First-principles data

LDA predicts that polar orthorhombic (Pca21) ZrO2 with Sc on 6.25% of the cation sites and F on 3.12% of the anion sites (stress-free, one quasi-random Zr30Sc2O62F2 cell) (remark: not checked against measurements) has a polycrystalline bulk modulus in the Hill approximation of 221 GPa and a Hill-averaged shear modulus of 108 GPa.

HSE predicts that vacancy-compensated Bi-doped Pca2₁ ZrO<sub>2</sub>, Bi on 12.5% of cation sites and vacancies on 3.12% of O sites (zero external stress, random alloy modelled by one Zr<sub>28</sub>Bi<sub>4</sub>O<sub>62</sub> SQS) (remark: not checked against measurements; uncertain, as one strain is very soft) has a polycrystalline bulk modulus in the Hill approximation of 159 GPa and a Hill-averaged shear modulus of 78 GPa.

GGA-PBEsol predicts that vacancy-compensated Nd-doped Pca2₁ ZrO<sub>2</sub>, Nd on 6.25% of cation sites and vacancies on 1.56% of O sites (zero external stress, random alloy modelled by one Zr<sub>30</sub>Nd<sub>2</sub>O<sub>63</sub> SQS) (remark: not checked against measurements) has a polycrystalline bulk modulus in the Hill approximation of 196 GPa and a Hill-averaged shear modulus of 93 GPa.

r²SCAN+rVV10 predicts that polar orthorhombic (Pca2_1) HfO<sub>2</sub>, Al on 12.5% of cation sites, Si on 6.25% of cation sites, compensating O vacancies on 3.12% of O sites (zero external stress, random alloy modelled by one Hf<sub>26</sub>Al<sub>4</sub>Si<sub>2</sub>O<sub>62</sub> SQS) (remark: not checked against measurements; uncertain, as one strain is very soft) has a polycrystalline bulk modulus in the Hill approximation of 190 GPa and a Hill-averaged shear modulus of 80 GPa.

r²SCAN+rVV10 gives silicon-doped HfO<sub>2</sub> in the monoclinic P21/c structure (12.5% of cation sites, layer-by-layer filling of adjoining cation planes perpendicular to the ferroelectric phase's a axis) (fully relaxed Hf<sub>28</sub>Si<sub>4</sub>O<sub>64</sub> supercell) (remark: not checked against measurements) a polycrystalline bulk modulus in the Hill approximation of 211 GPa and a Hill-averaged shear modulus of 92 GPa.

HSE predicts that polar orthorhombic (Pca21) HfO2 with In on 3.12% of the cation sites and Nb on 3.12% of the cation sites (stress-free, one quasi-random Hf30InNbO64 cell) (remark: not checked against measurements) has a polycrystalline bulk modulus in the Hill approximation of 213 GPa and a Hill-averaged shear modulus of 116 GPa.

GGA-PBEsol gives polar orthorhombic (Pca2_1) HfO<sub>2</sub>, Gd on 6.25% of cation sites, Ti on 3.12% of cation sites, compensating O vacancies on 1.56% of O sites (zero external stress, random alloy modelled by one Hf<sub>29</sub>Gd<sub>2</sub>TiO<sub>63</sub> SQS) (remark: not checked against measurements) a polycrystalline bulk modulus in the Hill approximation of 212 GPa and a Hill-averaged shear modulus of 101 GPa.

r²SCAN+rVV10 gives monoclinic P21/c Hf<sub>0.5</sub>Zr<sub>0.5</sub>O<sub>2</sub> with 6.25% cation-site Mn doping and 3.12% of O sites vacant for charge compensation (zero external stress, random alloy modelled by one Hf<sub>15</sub>Zr<sub>15</sub>Mn<sub>2</sub>O<sub>62</sub> SQS) (remark: not checked against measurements) a polycrystalline bulk modulus in the Hill approximation of 186 GPa and a Hill-averaged shear modulus of 91 GPa.

r²SCAN+rVV10 predicts that tetragonal (P42/nmc) ZrO<sub>2</sub> co-doped with Al on 6.25% and Y on 6.25% of the cation sites, with compensating vacancies on 3.12% of the O sites (zero external stress, random alloy modelled by one Zr<sub>28</sub>Al<sub>2</sub>Y<sub>2</sub>O<sub>62</sub> SQS) (remark: not checked against measurements) has a polycrystalline bulk modulus in the Hill approximation of 189 GPa and a Hill-averaged shear modulus of 72 GPa.

r²SCAN+rVV10 gives P21/c-phase HfO<sub>2</sub> with 50% Zr on cation sites, the dopants filling adjacent cation planes in turn, with the plane normal along the polar phase's b axis (fully relaxed Hf<sub>16</sub>Zr<sub>16</sub>O<sub>64</sub> supercell) (remark: not checked against measurements) a polycrystalline bulk modulus in the Hill approximation of 180 GPa and a Hill-averaged shear modulus of 99 GPa.

LDA predicts that Lu,Ta-codoped polar orthorhombic HfO<sub>2</sub> (Pca2₁) with 3.12% Lu and 3.12% Ta on the cation sites (zero external stress, random alloy modelled by one Hf<sub>30</sub>LuTaO<sub>64</sub> SQS) (remark: not checked against measurements) has a polycrystalline bulk modulus in the Hill approximation of 236 GPa and a Hill-averaged shear modulus of 119 GPa.

r²SCAN+rVV10 predicts that polar orthorhombic (Pca2_1) HfO<sub>2</sub>, Gd on 6.25% of cation sites, Ce on 3.12% of cation sites, compensating O vacancies on 1.56% of O sites (zero external stress, random alloy modelled by one Hf<sub>29</sub>Gd<sub>2</sub>CeO<sub>63</sub> SQS) (remark: not checked against measurements) has a polycrystalline bulk modulus in the Hill approximation of 217 GPa and a Hill-averaged shear modulus of 107 GPa.

r²SCAN+rVV10 gives monoclinic (P21/c) Hf0.5Zr0.5O2 with Y on 6.25% of the cation sites and Ta on 6.25% of the cation sites (stress-free, one quasi-random Hf14Zr14Y2Ta2O64 cell) (remark: not checked against measurements) a polycrystalline bulk modulus in the Hill approximation of 173 GPa and a Hill-averaged shear modulus of 95 GPa.

r²SCAN+rVV10 predicts that monoclinic (P21/c) ZrO2 with Mn on 9.38% of the cation sites and compensating vacancies on 4.69% of the O sites (stress-free, one quasi-random Zr29Mn3O61 cell) (remark: not checked against measurements) has a polycrystalline bulk modulus in the Hill approximation of 188 GPa and a Hill-averaged shear modulus of 81 GPa.

r²SCAN gives vacancy-compensated Al-doped Pca2₁ ZrO<sub>2</sub>, Al on 18.8% of cation sites and vacancies on 4.69% of O sites (zero external stress, random alloy modelled by one Zr<sub>26</sub>Al<sub>6</sub>O<sub>61</sub> SQS) (remark: not checked against measurements; the polar phase is strongly distorted) a polycrystalline bulk modulus in the Hill approximation of 178 GPa and a Hill-averaged shear modulus of 73 GPa.

LDA predicts that polar orthorhombic (Pca21) Hf0.5Zr0.5O2 with La on 12.5% of the cation sites and W on 6.25% of the cation sites (stress-free, one quasi-random Hf13Zr13La4W2O64 cell) (remark: not checked against measurements) has a polycrystalline bulk modulus in the Hill approximation of 194 GPa and a Hill-averaged shear modulus of 83 GPa.